{"formula": "GeSnSe₄", "case": "sheet", "xc": "DFT (r2SCAN)", "calculated band gap [eV]": 0.49}